Simulation summary

BEEF-vdW, on RPBE's structures run on orthorhombic SrMgGe (space group Pnma), (101) face finished: adsorption energy of H by BEEF-vdW = -0.69 eV, adsorption energy of CO by BEEF-vdW = -0.75 eV, adsorption energy of H less that of CO by BEEF-vdW = 0.07 eV
BEEF-vdW, on RPBE's structures run on Cu2SiSe3 (space group Imm2), (100) surface finished: adsorption energy of H by BEEF-vdW = -0.35 eV
BEEF-vdW, on RPBE's structures run on ThSi2-type yttrium disilicide (space group I4₁/amd), (105) face finished: adsorption energy of H by BEEF-vdW = 0.20 eV, adsorption energy of CO by BEEF-vdW = -0.67 eV, adsorption energy of H less that of CO by BEEF-vdW = 0.87 eV
BEEF-vdW, on RPBE's structures run on kotoite-type nickel orthoborate, (011) face finished: adsorption energy of H by BEEF-vdW = 0.23 eV
BEEF-vdW, on RPBE's structures run on monoclinic La₂NiP (space group P2₁/m), (100) face, slab: large finished: adsorption energy of H by BEEF-vdW = -0.88 eV, adsorption energy of S by BEEF-vdW = -3.88 eV, adsorption energy of H less that of S by BEEF-vdW = 3.00 eV
BEEF-vdW, on RPBE's structures run on cubic La₄ZnTe₃ (space group Pm-3m), (100) face, slab: large finished: adsorption energy of H by BEEF-vdW = -0.53 eV, adsorption energy of S by BEEF-vdW = -2.68 eV, adsorption energy of H less that of S by BEEF-vdW = 2.14 eV
BEEF-vdW, on RPBE's structures run on hexagonal Sr₂Au₃In₆ (space group P-62m), (11-21) face finished: adsorption energy of H by BEEF-vdW = 0.30 eV, adsorption energy of O by BEEF-vdW = -0.79 eV, adsorption energy of H less that of O by BEEF-vdW = 1.09 eV
BEEF-vdW, on RPBE's structures run on Ti3ZnO (space group Cmcm), (130) surface finished: adsorption energy of H by BEEF-vdW = -0.94 eV
BEEF-vdW, on RPBE's structures run on orthorhombic Ni₅IrIn₃Sn₃ (space group Pmm2), (100) face finished: adsorption energy of H by BEEF-vdW = -0.54 eV, adsorption energy of S by BEEF-vdW = -1.42 eV, adsorption energy of H less that of S by BEEF-vdW = 0.88 eV
BEEF-vdW, on RPBE's structures run on orthorhombic Cu2GeSe3 (space group Imm2), (010) surface finished: adsorption energy of H by BEEF-vdW = 0.43 eV
BEEF-vdW, on RPBE's structures run on monoclinic Sc₂PtSi₃ (space group P2₁/m), (001) face, slab: large finished: adsorption energy of H by BEEF-vdW = -0.19 eV, adsorption energy of CH3 by BEEF-vdW = 0.22 eV, adsorption energy of H less that of CH3 by BEEF-vdW = -0.41 eV
BEEF-vdW, on RPBE's structures run on NiSb2 (space group Pnnm), (101) surface finished: adsorption energy of H by BEEF-vdW = 0.47 eV, adsorption energy of S by BEEF-vdW = 0.04 eV, adsorption energy of H less that of S by BEEF-vdW = 0.43 eV
BEEF-vdW, on RPBE's structures run on orthorhombic NbNiAs (space group Pnma), (210) face finished: adsorption energy of H by BEEF-vdW = -0.56 eV, adsorption energy of S by BEEF-vdW = -2.08 eV, adsorption energy of H less that of S by BEEF-vdW = 1.52 eV
BEEF-vdW, on RPBE's structures run on C40 TaSi2 (space group P6422), (0001) surface finished: adsorption energy of H by BEEF-vdW = -0.37 eV, adsorption energy of CO by BEEF-vdW = -1.59 eV, adsorption energy of H less that of CO by BEEF-vdW = 1.23 eV
BEEF-vdW, on RPBE's structures run on hexagonal Zr₆ZnTe₂ (space group P-62m), (10-10) face finished: adsorption energy of H by BEEF-vdW = -1.18 eV
BEEF-vdW, on RPBE's structures run on B20 manganese monosilicide (space group P2₁3), (100) face finished: adsorption energy of H by BEEF-vdW = -0.11 eV, adsorption energy of CH3 by BEEF-vdW = 0.32 eV, adsorption energy of H less that of CH3 by BEEF-vdW = -0.43 eV
BEEF-vdW, on RPBE's structures run on orthorhombic ordered Hf₀.₅Ti₀.₅Ge₂ (space group Amm2), (102) face finished: adsorption energy of H by BEEF-vdW = -0.03 eV
BEEF-vdW, on RPBE's structures run on Co3S4 (space group Fd-3m), (100) surface finished: adsorption energy of H by BEEF-vdW = 0.14 eV, adsorption energy of S by BEEF-vdW = 0.29 eV, adsorption energy of H less that of S by BEEF-vdW = -0.15 eV
BEEF-vdW, on RPBE's structures run on tetragonal W₂Al (space group I4/mmm), (001) face, slab: large finished: adsorption energy of H by BEEF-vdW = -0.27 eV
BEEF-vdW, on RPBE's structures run on Ti8C4N (space group R-3m), (01-12) surface finished: adsorption energy of H by BEEF-vdW = -1.06 eV
BEEF-vdW, on RPBE's structures run on rhombohedral PdCu₆ (space group R-3m), (10-17) face finished: adsorption energy of H by BEEF-vdW = -0.09 eV, adsorption energy of CO by BEEF-vdW = -0.97 eV, adsorption energy of H less that of CO by BEEF-vdW = 0.88 eV
BEEF-vdW, on RPBE's structures run on monoclinic Ti₅VC₃ (space group C2/m), (11-1) face finished: adsorption energy of H by BEEF-vdW = -1.26 eV
BEEF-vdW, on RPBE's structures run on tetragonal V₃Cr₂ (space group I4/mmm), (001) face finished: adsorption energy of H by BEEF-vdW = -0.63 eV
BEEF-vdW, on RPBE's structures run on tetragonal Zr₄NiIr (space group I422), (211) face finished: adsorption energy of H by BEEF-vdW = -0.99 eV
BEEF-vdW, on RPBE's structures run on cubic MoZn₇ (space group Fm-3m), (111) face finished: adsorption energy of H by BEEF-vdW = -0.45 eV
BEEF-vdW, on RPBE's structures run on orthorhombic Ni₃Sb, (001) face finished: adsorption energy of H by BEEF-vdW = -0.47 eV, adsorption energy of OOH by BEEF-vdW = 3.48 eV, adsorption energy of H less that of OOH by BEEF-vdW = -3.95 eV
BEEF-vdW, on RPBE's structures run on rhombohedral Pt₂Te₃ (space group R-3m), (0001) face finished: adsorption energy of H by BEEF-vdW = 0.94 eV, adsorption energy of S by BEEF-vdW = 0.82 eV, adsorption energy of H less that of S by BEEF-vdW = 0.12 eV
BEEF-vdW, on RPBE's structures run on orthorhombic TaGa₂ (space group Cmcm), (010) face, slab: large finished: adsorption energy of H by BEEF-vdW = -0.08 eV
BEEF-vdW, on RPBE's structures run on niobium tin carbide MAX phase, (0001) face finished: adsorption energy of H by BEEF-vdW = -1.10 eV, adsorption energy of OH by BEEF-vdW = -2.10 eV, adsorption energy of H less that of OH by BEEF-vdW = 1.00 eV
BEEF-vdW, on RPBE's structures run on rhombohedral TiTaC₂ (space group R-3m), (10-14) face finished: adsorption energy of H by BEEF-vdW = 0.15 eV, adsorption energy of OH by BEEF-vdW = -0.47 eV, adsorption energy of H less that of OH by BEEF-vdW = 0.62 eV
BEEF-vdW, on RPBE's structures run on delta-dinickel silicide, (210) face finished: adsorption energy of H by BEEF-vdW = -0.36 eV, adsorption energy of S by BEEF-vdW = -1.56 eV, adsorption energy of H less that of S by BEEF-vdW = 1.20 eV
BEEF-vdW, on RPBE's structures run on orthorhombic PrMgRh (space group Pnma), (101) face, slab: large finished: adsorption energy of H by BEEF-vdW = -0.55 eV